Within RPBE, C on S's site next to P on S's site in 2H-MoS2 (P63/mmc) (2H polytype, at the measured lattice, charge -1, C3v symmetry) is found to have a mean C–Mo distance (defect C to 3 Mo neighbours) of 2.018 Å and a d(P–C) at the defect of 2.135 Å.